crystal & space group & case & method & volume [Å³/atom] \\
\hline
Sr3AlHfTaO9 & P3m1 & - & r²SCAN & 12.5 \\
CuZn7SnGe7N15 & P1 & no spin & r²SCAN & 11.8 \\